Computed values

- Si(111) with CH₃ chemisorbed on all top-layer Si atoms, one per atom, Xe atom (no bond to the surface) of reacted XeF2 (split into Xe (with no bond to the surface), CH3F (with CH3 from the slab, with no bond to the surface) and F (on Si)), adsorption density 0.87 nm⁻²: HSE06 ΔSCF on r2SCAN+rVV10 geometries (remark: its lab check passed, but had no case like this; other products may be lower) core-level Xe 3d5/2 binding energy (from the vacuum level of the adsorbate-free surface, calibrated to one measured line) 675.30 eV